Simulation summary

1. Cd5S3SeTe (R3m): PET-OMat-S (machine-learned potential) frequency of the lowest Γ-point optical mode (negative values denote imaginary frequencies) 24.69 1/cm
2. TiFeB2 (Pmn2_1): PET-OMat-S (machine-learned potential) (remark: not the ground state) frequency of the lowest Γ-point optical mode (negative values denote imaginary frequencies) 230.1 1/cm
3. CoAg2Cu (Ama2): EAM (force field) frequency of the lowest Γ-point optical mode (negative values denote imaginary frequencies) 67.28 1/cm
4. Nb3Al8 (C2/m): PET-OMat-S (machine-learned potential) frequency of the lowest Γ-point optical mode (negative values denote imaginary frequencies) 124.9 1/cm
5. Pt3Se4Te2 (C2/m): PBEsol (remark: doubtful: it relaxed to a cell whose proportions differ from the given one's by over 8%) frequency of the lowest Γ-point optical mode (negative values denote imaginary frequencies) 61.79 1/cm
6. NaLi6Sc (R-3m): PET-OMat-S (machine-learned potential) frequency of the lowest Γ-point optical mode (negative values denote imaginary frequencies) 76.16 1/cm
7. ZrTiVN3 (P3m1): PBEsol frequency of the lowest Γ-point optical mode (negative values denote imaginary frequencies) 165.9 1/cm
8. Sr3Zn4Sb4 (Immm): PBEsol frequency of the lowest Γ-point optical mode (negative values denote imaginary frequencies) 21.31 1/cm
9. Zr2BC (R-3m): AM05 frequency of the lowest Γ-point optical mode (negative values denote imaginary frequencies) 198.9 1/cm
10. Zr4CAs4 (I4/mmm): PBEsol frequency of the lowest Γ-point optical mode (negative values denote imaginary frequencies) -58.46 1/cm
11. Zn2SeTe (P3m1): PBE frequency of the lowest Γ-point optical mode (negative values denote imaginary frequencies) 44.28 1/cm
12. YLuV2O8 (I-4m2): PBE frequency of the lowest Γ-point optical mode (negative values denote imaginary frequencies) 100.9 1/cm, mean electronic dielectric constant ε∞ 4.260
13. GaAlAsSb (P3m1): PET-OMat-S (machine-learned potential) frequency of the lowest Γ-point optical mode (negative values denote imaginary frequencies) 54.03 1/cm
14. ScCu2N2Cl (P-6m2): PBEsol frequency of the lowest Γ-point optical mode (negative values denote imaginary frequencies) 48.38 1/cm
15. Sr2HfTiO6 (I4/m): PBE frequency of the lowest Γ-point optical mode (negative values denote imaginary frequencies) -39.84 1/cm
16. InAuCuSb (P3m1): PET-OMat-S (machine-learned potential) frequency of the lowest Γ-point optical mode (negative values denote imaginary frequencies) 78.67 1/cm
17. WMoSe3Te (C2/m): MACE-MPA-0+D3(BJ) (machine-learned potential) frequency of the lowest Γ-point optical mode (negative values denote imaginary frequencies) 20.66 1/cm
18. Ni2AuIn2 (P3m1): MACE-MPA-0 (machine-learned potential) frequency of the lowest Γ-point optical mode (negative values denote imaginary frequencies) 76.15 1/cm
19. TaNb2C3 (Immm): MACE-MPA-0 (machine-learned potential) frequency of the lowest Γ-point optical mode (negative values denote imaginary frequencies) 117.5 1/cm
20. Ag2CuSn (P2_1/m): PET-MAD-S 1.6 (machine-learned potential) frequency of the lowest Γ-point optical mode (negative values denote imaginary frequencies) 62.04 1/cm
21. TaW2Mo2 (Fmm2): EAM (force field) frequency of the lowest Γ-point optical mode (negative values denote imaginary frequencies) 71.31 1/cm
22. MnFe3 (Cmmm): PBE frequency of the lowest Γ-point optical mode (negative values denote imaginary frequencies) 108.8 1/cm
23. ZrTiN2O (Cc): MACE-MPA-0 (machine-learned potential) frequency of the lowest Γ-point optical mode (negative values denote imaginary frequencies) 147.1 1/cm
24. CoNi3B2 (Fmm2): PET-OMat-S (machine-learned potential) frequency of the lowest Γ-point optical mode (negative values denote imaginary frequencies) 131.9 1/cm